DFT results

Q: What does DFT (r2SCAN) give for monoclinic Mg3Sc2TaN6 in C2/m?
A: The energy of formation is -1.4 eV/atom.

Task: estimate the DFT (r2SCAN) result for monoclinic Mn2In9 in P21/c.
Answer: energy of formation 0.0 eV/atom

Q: What does DFT (r2SCAN) give for rhombohedral Sc4Ni2PtZn in R-3m?
A: The energy of formation is -0.7 eV/atom.

Q: What does DFT (r2SCAN) give for monoclinic VMo2S4 in C2/m?
A: The energy of formation is -1.0 eV/atom.

Task: estimate the DFT (r2SCAN) result for orthorhombic CsScF4 in Cmcm.
Answer: energy of formation -3.9 eV/atom

Q: What does DFT (r2SCAN) give for trigonal HfTaMn4 in P-3m1?
A: The energy of formation is -0.1 eV/atom.

Q: What does DFT (r2SCAN) give for hexagonal La3Mg2Rh3 in P63/mcm?
A: The energy of formation is -0.6 eV/atom.

Task: estimate the r2SCAN+U result for trigonal Sr3YFe2O9 in P-3m1.
Answer: energy of formation -2.5 eV/atom

Task: estimate the r2SCAN+rVV10 result for CaIn2SnCl6 in R3.
Answer: energy of formation -1.6 eV/atom

Task: estimate the r2SCAN+rVV10 result for monoclinic Rb3YSb2Se6 in C2/m.
Answer: energy of formation -1.2 eV/atom

Task: estimate the DFT (r2SCAN) result for tetragonal Ti5WMn4 in P4/mmm.
Answer: energy of formation -0.1 eV/atom

Task: estimate the r2SCAN+rVV10 result for rhombohedral NaTlI2 in R-3m.
Answer: energy of formation -1.1 eV/atom

Q: What does DFT (r2SCAN) give for monoclinic Li2MnSbSe4 in P2/m?
A: The energy of formation is -0.8 eV/atom.

Q: What does DFT (r2SCAN) give for orthorhombic Sc3Mg2Ag3 in Immm?
A: The energy of formation is -0.2 eV/atom.

Q: What does r2SCAN+rVV10 give for monoclinic Cs2CrPu2Se6 in C2/m?
A: The energy of formation is -1.5 eV/atom.

Task: estimate the DFT (r2SCAN) result for YFeBC in P4/nmm.
Answer: energy of formation -0.4 eV/atom